## Co3Ni (P-6m2)
PBEsol results
DOS within ~0.2 eV of EF: 0.982 states/eV per atom
average Fermi velocity: 3.000 10⁵ m/s
spin polarisation in the vicinity of the Fermi level: -68.59 %
max. atomic spin moment ms: 1.618 Bohr magnetons
magnetocrystalline anisotropy energy (positive for an easy axis): 0.016 meV per atom
magneto-crystalline anisotropy energy (MAE) per volume (positive values favour an easy axis): 0.253 MJ/m³

## Ta4Pt3 (P6/mmm)
AM05 results
remark: doubtful: it includes the strain energy of another functional's geometry
E_form: -0.5 eV atom⁻¹

## CI4 (I-42m)
r2SCAN+D3(BJ) results
strong-absorption edge at α = 10 × 10⁴ cm⁻¹: 2.406 eV
reflectance R at λ = 589 nm: 20.33 %
refractive index at 589 nm: 2.565
589 nm extinction coefficient: 0.410
refractive index at 193 nm: 2.071
193 nm extinction coefficient: 0.838

## CoAl8 (I4/mmm)
HISS results
theoretical band gap Eg: 0.0 eV

## In3S4 (C2/m)
HSE06 results
DOS within ~0.2 eV of EF: 0.134 states/eV per atom
structural energy difference relative to the Fd-3m form: 3.33 meV per atom

## VCuIn2 (P4/mmm)
PBEsol results
E_form: 0.1 eV atom⁻¹

## Mo5CuAl4 (P4/mmm)
r2SCAN results
DOS within ~0.2 eV of EF: 0.626 states/eV per atom

## BaSrHf2O6 (Fm-3m)
PBEsol results
theoretical band gap Eg: 3.7 eV

## LiMnAu2 (Fm-3m)
SevenNet-l3i5 (machine-learned potential) results
E_form: -0.4 eV atom⁻¹

## MnAsSiO (Pmma)
PBEsol results
remark: not the ground state
calculated density: 5.311 g/cm^3
mean NN distance: 2.086 Å
a-axis lattice constant: 5.241 Å
lattice parameter b: 3.788 Å
unit cell dimension c: 5.479 Å
average distance from the Mn site to its 2 nearest neighbors: 2.001 Å

## Cu3AsSe4 (P-43m)
PBEsol results
DOS within ~0.2 eV of EF: 0.416 states/eV per atom
GH: 20.34 GPa
isotropic Young's modulus in the Voigt–Reuss–Hill (VRH) scheme: 55.82 GPa
second-order elastic constant C11: 91.01 GPa
second-order elastic constant C12: 63.42 GPa
second-order elastic constant C44: 26.39 GPa
expt.: Cu3AsSe4 (I-42m): shear modulus 25.2 GPa (298 K, ultrasound), Young's modulus 70 GPa (298 K)

## SrCaNb2O6 (Pmn21), +2.25% uniaxial strain along [010]
LAK results
DOS within ~0.4 eV of EF: 0.311 states/eV per atom

## CF4 phase II, at 0.5 GPa
rVV10 results
remark: doubtful
harmonic average of the effective mass of holes over crystal directions: 7.149 m0

## YbCo2Ga2 (I4/mmm), -1% biaxial strain parallel to (001)
PBEsol results
elastic strain energy: 1.164 meV per atom
half-trace of the in-plane stress tensor (compression negative): -0.970 GPa

## Ru4Rh3 (I4/mmm)
r2SCAN results
calculated density: 12.38 g/cm^3
mean NN distance: 2.658 Å
a-axis lattice constant: 2.681 Å
unit cell dimension c: 26.61 Å
average distance from the Rh site to its 12 nearest neighbors: 2.696 Å

## PtFe6Ni7 (P4/mmm)
BEEF-vdW results
net magnetic moment μ: 1.5 μ_B/atom